First-principles data

DFT (r2SCAN) gives ZrNb$_2$Ti$_3$Ge$_2$Si in Amm2 (-1.2% equibiaxial strain in (010)) a lattice parameter a of 3.615 Å, a b of 12.08 Å, a unit-cell edge length c of 6.796 Å, a density ρ of 6.645 g/cm^3, an average nearest-neighbour interatomic distance of 2.606 Å and a shortest Ge–neighbor distance in the first coordination shell of 2.614 Å.